| formula | symmetry | case | method | DOS at E_F [states/(eV atom)] |
|---|---|---|---|---|
| Al3Sc | Pm-3m | randomly distributed Zn_Al substitutional defects, defect-to-lattice-site ratio 2.9:100, corresponding to 4% of the aluminum positions | r2SCAN on PBEsol geometries | 0.29 |